Computed values

Within r2SCAN+U, NpAlF6 (Fm-3m) is found to have an energy above hull of 113 meV/atom and a density of 4.47 g/cm³.